DFT results

an O vacancy near the interface of amorphous HfO2 on amorphous SiO2, 0.3 Å into the amorphous HfO2 from interface 1, total charge +1, reaction: H in the O vacancy → the vacancy + H on a nearby anion by HISS + transition-state theory with a kT/h prefactor (remark: one path at one site in one model; not checked against measurements) -> log10(kf/s⁻¹) with zero-point energy correction at 125 °C -15.7, log10(kf/s⁻¹) with zero-point energy correction at 400 °C -3.8
regular near-interface Si–Si bond in SiO2/Si0.5Ge0.5(001) (Si0.5Ge0.5 pseudomorphic to Si), 1.6 Å into the Si0.5Ge0.5 from interface 1, total charge 0, reaction: Si-Si + H2 → Si-H + H-Si by HISS + transition-state theory with a kT/h prefactor (remark: one path at one site in one model; the reactants have a lower arrangement; not checked against measurements) -> log10(kf/s⁻¹) with zero-point energy correction at 125 °C -9.9, log10(kf/s⁻¹) with zero-point energy correction at 400 °C -0.4
an O vacancy near the interface of amorphous HfO2 on amorphous InGa3Zn2O8, 0.7 Å into the amorphous InGa3Zn2O8 from interface 2, total charge +2, reaction: H in the O vacancy + H on a nearby anion → the vacancy + H2 by HISS + transition-state theory with a kT/h prefactor (remark: one path at one site in one model; the reactants have a lower arrangement; the start differs between HSE06 and r2SCAN; not checked against measurements) -> log10(kf/s⁻¹) with zero-point energy correction at 125 °C 2.6, log10(kf/s⁻¹) with zero-point energy correction at 400 °C 7.1
a Si dangling bond (backed by three N) near the interface of Si3N4 on the polar faces of GaN, 5.1 Å into the amorphous Si3N4 from interface 2, the N face, (000-1), of GaN against Si3N4, total charge 0, reaction: Si• + NH3 → Si-NH2 + H by r²SCAN + transition-state theory with a kT/h prefactor (remark: one path at one site in one model; the bonds that change differ from those named; the released atom ends up bonded, not free; a carrier stays in the bands, so the reacting atoms have another charge; not checked against measurements) -> log10(kf/s⁻¹) with zero-point energy correction at 125 °C 5.7, log10(kf/s⁻¹) with zero-point energy correction at 400 °C 8.9, decadic logarithm of the ZPVE-corrected rate constant of the reverse reaction in s⁻¹ at 125 °C 5.8, decadic logarithm of the ZPVE-corrected rate constant of the reverse reaction in s⁻¹ at 400 °C 8.9
non-defective Zn–O linkage near the a-SiO2/a-InGaZnO4 heterointerface (model 2), 0.1 Å into the amorphous SiO2 from interface 1, total charge 0, reaction: Zn-O + H2 → Zn-H + H-O by HSE06 + transition-state theory with a kT/h prefactor (remark: one path at one site in one model; may include a change elsewhere in the stack; not checked against measurements) -> log10(kf/s⁻¹) with zero-point energy correction at 125 °C -5.7, log10(kf/s⁻¹) with zero-point energy correction at 400 °C 2.1, decadic logarithm of the ZPVE-corrected rate constant of the reverse reaction in s⁻¹ at 125 °C -2.7, decadic logarithm of the ZPVE-corrected rate constant of the reverse reaction in s⁻¹ at 400 °C 3.9
a Si dangling bond (backed by one Ge, one O and one Si) near the interface of HfO2/SiO2 on Si0.75Ge0.25(001) strained to Si, 0.6 Å into the Si0.75Ge0.25 from interface 1, the upper (001) face of Si0.75Ge0.25 against SiO2, total charge 0, reaction: Si• + H2S → Si-SH + H by LC-ωPBE + transition-state theory with a kT/h prefactor (remark: one path at one site in one model; the released atom ends up bonded, not free; an end point may not be fully relaxed; more than one step, with one saddle converged; not checked against measurements) -> log10(kf/s⁻¹) with zero-point energy correction at 125 °C 5.9, log10(kf/s⁻¹) with zero-point energy correction at 400 °C 9.0
C dangling bond (backed by three Si, a C adatom over a second-layer C) near the interface of nitrided SiO2 on the polar faces of 4H-SiC, 0.5 Å into the amorphous SiO2 from interface 1, the Si face, (0001), of 4H-SiC against nitrided SiO2, total charge +1, reaction: C-H + H in a bond of the channel → bare C + H2 by HSE06 + transition-state theory with a kT/h prefactor (remark: one path at one site in one model; the bonds that change differ from those named; an end point may not be fully relaxed; more than one step, with one saddle converged; this method missed its lab check) -> log10(kf/s⁻¹) with zero-point energy correction at 125 °C -1.7, log10(kf/s⁻¹) with zero-point energy correction at 400 °C 4.5
O dangling bond (backed by two Hf) near the interface of amorphous HfO2 on monolayer WSe2, 1.5 Å into the amorphous HfO2 from interface 1, total charge 0, reaction: O-H + H′2 → O-H′ + HH′ by HSE06+D3(BJ) + transition-state theory with a kT/h prefactor (remark: one path at one site in one model; not checked against measurements) -> log10(kf/s⁻¹) with zero-point energy correction at 125 °C -10.4, log10(kf/s⁻¹) with zero-point energy correction at 400 °C -0.7, decadic logarithm of the ZPVE-corrected rate constant of the reverse reaction in s⁻¹ at 125 °C -9.8, decadic logarithm of the ZPVE-corrected rate constant of the reverse reaction in s⁻¹ at 400 °C -0.3
a Ge dangling bond (backed by two Ge and one O) near the interface of GeO2 on Ge(001), 0.9 Å into the Ge from interface 1, total charge 0, reaction: Ge-H → bare Ge + H on a nearby anion by HSE06 + transition-state theory with a kT/h prefactor (remark: one path at one site in one model; not checked against measurements) -> log10(kf/s⁻¹) with zero-point energy correction at 125 °C 3.4, log10(kf/s⁻¹) with zero-point energy correction at 400 °C 7.5
a Si dangling bond (backed by three O) near the interface of SiO2 on Si(001) under 1.5% biaxial tension, 3.6 Å into the amorphous SiO2 from interface 2, total charge 0, reaction: Si• + H2 → Si-H + H by r²SCAN+rVV10 + transition-state theory with a kT/h prefactor (remark: one path at one site in one model; the same calculation in HSE06 missed its lab check) -> log10(kf/s⁻¹) with zero-point energy correction at 125 °C 8.3, log10(kf/s⁻¹) with zero-point energy correction at 400 °C 10.4
a-Al2O3/a-InGaZnO4 interface with a nearby oxygen vacancy, 2.0 Å into the amorphous Al2O3 from interface 2, total charge +1, reaction: H in the O vacancy → the vacancy + H on a nearby anion by HSE06 + transition-state theory with a kT/h prefactor (remark: one path at one site in one model; an end point may not be fully relaxed; not checked against measurements) -> log10(kf/s⁻¹) with zero-point energy correction at 125 °C -20.6, log10(kf/s⁻¹) with zero-point energy correction at 400 °C -6.7, decadic logarithm of the ZPVE-corrected rate constant of the reverse reaction in s⁻¹ at 125 °C 7.6, decadic logarithm of the ZPVE-corrected rate constant of the reverse reaction in s⁻¹ at 400 °C 10.0
a-HfO2/a-In3GaZn2O8 interface with a nearby oxygen vacancy, 0.5 Å into the amorphous In3GaZn2O8 from interface 1, total charge +1, reaction: H in the O vacancy → the vacancy + H on a nearby anion by HISS + transition-state theory with a kT/h prefactor (remark: one path at one site in one model; not checked against measurements) -> log10(kf/s⁻¹) with zero-point energy correction at 125 °C -6.0, log10(kf/s⁻¹) with zero-point energy correction at 400 °C 2.0
a Si dangling bond (backed by three N) near the interface of Si3N4 on the polar faces of Al0.25Ga0.75N, 1.0 Å into the amorphous Si3N4 from interface 2, the N face, (000-1), of Al0.25Ga0.75N against Si3N4, total charge 0, reaction: among the atoms of Si• + HCl, a step that breaks N-Si and Si-H and forms N-H and Si-Cl by HSE06 + transition-state theory with a kT/h prefactor (remark: one path at one site in one model; a more direct path may be much lower; the dangling bond's spin starts on another atom; not checked against measurements) -> log10(kf/s⁻¹) with zero-point energy correction at 125 °C -0.2, log10(kf/s⁻¹) with zero-point energy correction at 400 °C 5.4
regular Si–Si bond near the Si(001)/Si4O5N2 interface, 1.0 Å into the Si from interface 1, total charge 0, reaction: Si-Si + NH3 → Si-NH2 + H-Si by r²SCAN+rVV10 + transition-state theory with a kT/h prefactor (remark: one path at one site in one model; not checked against measurements) -> log10(kf/s⁻¹) with zero-point energy correction at 125 °C -14.5, log10(kf/s⁻¹) with zero-point energy correction at 400 °C -3.1, decadic logarithm of the ZPVE-corrected rate constant of the reverse reaction in s⁻¹ at 125 °C -6.8, decadic logarithm of the ZPVE-corrected rate constant of the reverse reaction in s⁻¹ at 400 °C 1.5
Ga dangling bond back-bonded to three As atoms near the HfO2/GaAs(110) interface, 1.0 Å into the GaAs from interface 2, the lower (110) face of GaAs against HfO2, total charge 0, reaction: Ga• + H2 → Ga-H + H by r²SCAN + transition-state theory with a kT/h prefactor (remark: one path at one site in one model; the released atom ends up bonded, not free; not checked against measurements) -> log10(kf/s⁻¹) with zero-point energy correction at 125 °C 7.7, log10(kf/s⁻¹) with zero-point energy correction at 400 °C 10.1, decadic logarithm of the ZPVE-corrected rate constant of the reverse reaction in s⁻¹ at 125 °C 7.1, decadic logarithm of the ZPVE-corrected rate constant of the reverse reaction in s⁻¹ at 400 °C 9.7
O vacancy near the interface of amorphous SiO2 on rutile SnO2(101), 0.3 Å into the rutile SnO2 from interface 1, total charge +1, reaction: H in the O vacancy → the vacancy + H on a nearby anion by HISS + transition-state theory with a kT/h prefactor (remark: one path at one site in one model; not checked against measurements) -> log10(kf/s⁻¹) with zero-point energy correction at 125 °C 0.3, log10(kf/s⁻¹) with zero-point energy correction at 400 °C 5.7